[PBEsol] tetragonal Sr2TiSnO6(1 0 0) surface in I4/m, 5.6 Å slab: ionization potential = 5.5 eV
[RPBE] beta-silver aluminum oxide(0 1 0) surface, 3.4 Å slab: ionization potential = 6.0 eV